Crystal  Space group  System  Functional  Result
trigonal ordered ReS1.5Se0.5  P3m1, No. 156  at 1.5 GPa  LDA  average DOS within approximately ±0.2 eV of the Fermi level 0.858 states/eV per atom
monoclinic chromous fluoride (CrF2)  P2_1/c, No. 14  +1.2% biaxial strain in the (100) plane  PBE+D3(BJ)  lowest ω_opt(Γ) (< 0 if imaginary) 54.35 cm-1
Mg2Cd2P2BrCl  C2  -  PET-OMAD-S (machine-learned potential)  average volume per atom 27.2 Å³/atom
orthorhombic HfWCo  Fmmm, No. 69  -0.75% biaxial strain in the (100) plane  GGA-PBE  average DOS within approximately ±0.2 eV of the Fermi level 0.810 states/eV per atom